With DFT (PBEsol), we obtain for K2S2O7 (No. 1) a net magnetization of 0.00 Bohr magnetons per atom. With r2SCAN meta-GGA, we obtain for RbSrTiNbO6 (No. 31) a net magnetization of 0.00 Bohr magnetons per atom. With r2SCAN+rVV10, we obtain for SnBrCl (No. 148) a net magnetization of 0.00 Bohr magnetons per atom. With r2SCAN meta-GGA, we obtain for K3FeS3 (C2/m) a net magnetization of 0.00 Bohr magnetons per atom. With r2SCAN+rVV10, we obtain for aragonite-type SrCO3 a net magnetization of 0.00 Bohr magnetons per atom. With DFT (PBE), we obtain for GdAu6Si2 (No. 139) a net magnetization of 0.00 Bohr magnetons per atom. With r2SCAN meta-GGA, we obtain for LaNi2Ge (P63/mmc) a net magnetization of 0.00 Bohr magnetons per atom. With r2SCAN meta-GGA, we obtain for Cs2CuMnCl6 (No. 12) a net magnetization of 0.40 Bohr magnetons per atom. Calculations on La2PdPtBi2 (No. 122) with HSE06 hybrid DFT yield a net magnetization of 0.00 Bohr magnetons per atom. With DFT (PBEsol), we obtain for LiTaNi2Sb2 (No. 160) a net magnetization of 0.00 Bohr magnetons per atom. With r2SCAN meta-GGA, we obtain for cubic antiperovskite Ca3SiO a net magnetization of 0.00 Bohr magnetons per atom. Calculations on RbYBeF6 (No. 11) with r2SCAN meta-GGA yield a net magnetization of 0.00 Bohr magnetons per atom. With r2SCAN+U+rVV10, we obtain for Fe3Br5F2 (No. 10) a net magnetization of 0.30 Bohr magnetons per atom. Calculations on LaEu2NbO6 (No. 14) with r2SCAN meta-GGA yield a net magnetization of 0.00 Bohr magnetons per atom. Calculations on EuBrF (No. 166) with r2SCAN meta-GGA (remark: the magnetic order is undecided) yield a net magnetization of 2.33 Bohr magnetons per atom. Calculations on TlC4Br (Immm) with r2SCAN+rVV10 yield a net magnetization of 0.00 Bohr magnetons per atom. Calculations on ZrC6 (No. 229) with DFT (PBE) yield a net magnetization of 0.00 Bohr magnetons per atom. With DFT (PBE), we obtain for CsAgSe (No. 194) a net magnetization of 0.00 Bohr magnetons per atom. Calculations on CrO(OH) (No. 76) with r2SCAN+rVV10 yield a net magnetization of 0.00 Bohr magnetons per atom. Calculations on Zr2TiI6 (No. 164) with r2SCAN+rVV10 yield a net magnetization of 0.00 Bohr magnetons per atom. Calculations on SrMnO2 (No. 186) with r2SCAN+U yield a net magnetization of 0.00 Bohr magnetons per atom. Calculations on ordered Mg0.75Zn0.25Se (No. 215) with HSEsol yield a net magnetization of 0.00 Bohr magnetons per atom. With r2SCAN+rVV10, we obtain for Ba2Mn2SnAs4 (P-4m2) a net magnetization of 0.00 Bohr magnetons per atom. Calculations on Na4Ra2SnAs4 (No. 169) with r2SCAN+rVV10 yield a net magnetization of 0.00 Bohr magnetons per atom. Calculations on Cs2FeO(AsO4) (No. 12) with r2SCAN+U yield a net magnetization of 0.00 Bohr magnetons per atom. With r2SCAN meta-GGA, we obtain for MgSn2F6 (No. 43) a net magnetization of 0.00 Bohr magnetons per atom. Calculations on ZnFe2ReO6 (R3) with r2SCAN meta-GGA yield a net magnetization of 0.00 Bohr magnetons per atom. Calculations on AlTaO4 (No. 12) with HSE06 hybrid DFT yield a net magnetization of 0.00 Bohr magnetons per atom. With r2SCAN meta-GGA, we obtain for Li6CaPb2 (No. 164) a net magnetization of 0.00 Bohr magnetons per atom. With DFT (PBE), we obtain for Li2O (No. 62) a net magnetization of 0.00 Bohr magnetons per atom. Calculations on Hf2IrGe (Pmmn) with DFT (PBE) yield a net magnetization of 0.00 Bohr magnetons per atom. Calculations on VO(OH) (Cmc21) with r2SCAN+U+rVV10 yield a net magnetization of 0.00 Bohr magnetons per atom.